First-principles data

[r2SCAN meta-GGA] tungsten carbide (P-6m2), WC-type, [0001] tension under a constant hydrostatic pressure of 8 GPa, other stress components relaxed, stress and strain relative to the hydrostatic state: true tensile stress at 1% strain = 9.59 GPa, true tensile stress at 2.5% strain = 23.1 GPa, true tensile stress at 5% strain = 43.4 GPa, true tensile stress at 7.5% strain = 60.7 GPa, true tensile stress at 10% strain = 75.6 GPa, true tensile stress at 12.5% strain = 88.3 GPa
[DFT (PBEsol)] titanium nitride (Fm-3m), ordered alloy with Hf substituting for 1 of 8 Ti atoms, neutral Ti7HfN8 cell of symmetry Fm-3m, in tension along [100], other stresses relaxed: true tensile stress at 1% strain = 5.51 GPa, true tensile stress at 2.5% strain = 12.7 GPa, true tensile stress at 5% strain = 22.2 GPa, true tensile stress at 7.5% strain = 29.0 GPa, true tensile stress at 10% strain = 32.9 GPa, true tensile stress at 12.5% strain = 34.4 GPa
[DFT (PBEsol)] tantalum trialuminide (I4/mmm), D022 lattice held at a constant hydrostatic tension of 2 GPa and strained in tension along [100], other stresses relaxed, stress and strain counted from the hydrostatically loaded state (remark: past the first instability in r2SCAN): true tensile stress at 13.8% strain = 19.7 GPa, true tensile stress at 14.4% strain = 19.4 GPa, true tensile stress at 15% strain = 18.6 GPa
[RPBE] BAs (F-43m), under a constant hydrostatic pressure of 4 GPa, in tension along [111], other stresses relaxed, stress and strain counted from the hydrostatic state: true tensile stress at 15% strain = 29.2 GPa, true tensile stress at 17.5% strain = 28.7 GPa, true tensile stress at 20% strain = 24.8 GPa
[r2SCAN meta-GGA] indium phosphide (F-43m), ordered alloy with Al substituting for 1 of 8 In atoms, charge-neutral In₇AlP₈ cell with F-43m symmetry, under [111] uniaxial tensile stress, remaining stresses zero: true tensile stress at 1% strain = 1.18 GPa, true tensile stress at 2.5% strain = 2.90 GPa, true tensile stress at 5% strain = 5.66 GPa, true tensile stress at 7.5% strain = 8.21 GPa, true tensile stress at 10% strain = 10.4 GPa, true tensile stress at 12.5% strain = 12.0 GPa
[r2SCAN meta-GGA] Mo (Im-3m), ordered alloy with S on 1 of 16 Mo sites, neutral Mo15S cell of symmetry P4mm, in tension along [100], other stresses relaxed (remark: the cell distorts with no load, and only one orientation of that was followed): true tensile stress at 1% strain = 2.98 GPa, true tensile stress at 2.5% strain = 7.18 GPa, true tensile stress at 5% strain = 13.3 GPa, true tensile stress at 7.5% strain = 17.7 GPa, true tensile stress at 10% strain = 20.0 GPa, true tensile stress at 12.5% strain = 20.8 GPa
[r2SCAN meta-GGA] ruthenium (P6₃/mmc), ordered alloy with Ge substituting for 1 of 16 Ru atoms, charge-neutral Ru₁₅Ge cell with P-6m2 symmetry, under [0001] uniaxial tensile stress, remaining stresses zero (remark: run without spin, though a magnetic state lies lower at the highest stress): true tensile stress at 1% strain = 4.86 GPa, true tensile stress at 2.5% strain = 11.6 GPa, true tensile stress at 5% strain = 21.2 GPa, true tensile stress at 7.5% strain = 28.9 GPa, true tensile stress at 8.8% strain = 31.5 GPa, true tensile stress at 10% strain = 33.2 GPa
[r2SCAN meta-GGA] tungsten (Im-3m), ordered alloy with Os substituting for 1 of 16 W atoms, uncharged W₁₅Os ordered cell, symmetry Pm-3m, pulled along [100] under uniaxial stress: true tensile stress at 1% strain = 3.99 GPa, true tensile stress at 2.5% strain = 9.51 GPa, true tensile stress at 5% strain = 17.4 GPa, true tensile stress at 7.5% strain = 23.5 GPa, true tensile stress at 10% strain = 27.2 GPa, true tensile stress at 12.5% strain = 28.6 GPa
[RPBE] silica (P4₁2₁2), α-cristobalite type, uniaxial-stress tension in the [001] direction, remaining stresses relaxed (remark: past the first instability in r2SCAN): true tensile stress at 17.5% strain = 13.3 GPa, true tensile stress at 20% strain = 16.5 GPa, true tensile stress at 22.5% strain = 20.0 GPa, true tensile stress at 25% strain = 23.5 GPa, true tensile stress at 27.5% strain = 27.3 GPa, true tensile stress at 30% strain = 31.0 GPa
[r2SCAN meta-GGA] scandium trialuminide (Pm-3m), L12 structure, uniaxial-strain loading normal to (111) (transverse strains zero): true tensile stress at 18% strain = 16.1 GPa, true tensile stress at 21% strain = 16.1 GPa, true tensile stress at 24% strain = 15.7 GPa
[DFT (PBEsol)] SnCu₃ (Pmmn), D0ₐ-type (b < c < a), uniaxial tensile stress along [001]: true tensile stress at 1% strain = 0.79 GPa, true tensile stress at 2.5% strain = 1.76 GPa, true tensile stress at 5% strain = 3.44 GPa, true tensile stress at 7.5% strain = 4.91 GPa, true tensile stress at 10% strain = 5.73 GPa, true tensile stress at 12.5% strain = 6.22 GPa
[DFT (PBEsol)] titanium dioxide (P4₂/mnm), rutile type, tensile loading in the [001] direction, transverse and shear stresses relaxed (remark: past the first instability in r2SCAN): true tensile stress at 15% strain = 36.6 GPa, true tensile stress at 17.5% strain = 39.9 GPa, true tensile stress at 20% strain = 42.7 GPa, true tensile stress at 22.5% strain = 45.0 GPa, true tensile stress at 25% strain = 47.0 GPa, true tensile stress at 27.5% strain = 48.6 GPa
[DFT (PBEsol)] Co (P63/mmc), in uniaxial strain normal to (0001), lateral lattice held (remark: past the first instability in PBEsol): true tensile stress at 12% strain = 34.3 GPa, true tensile stress at 15% strain = 37.8 GPa, true tensile stress at 18% strain = 40.1 GPa, true tensile stress at 21% strain = 41.3 GPa, true tensile stress at 24% strain = 41.6 GPa, true tensile stress at 27% strain = 41.2 GPa